Calculated properties

MgLi2GeS4 (#121) | PBEsol | G_H: 17.58 GPa | Hill Young's modulus E_H: 46.55 GPa | C11: 63.73 GPa | C12: 43.77 GPa | C13: 34.28 GPa